We ran rev-vdW-DF2 on HCHO on acac-precovered Rh(111) (1.9 acac/nm²) (1.57 nm² cell, acac: acetylacetonate) and found that its shortest C-Rh distance (adsorbate C, surface Rh) is 2.08 Å, its shortest O-Rh distance (adsorbate O, surface Rh) is 2.16 Å, its length of the C–H bond in the adsorbed state is 1.10 Å and its length of the C–O bond in the adsorbed state is 1.39 Å.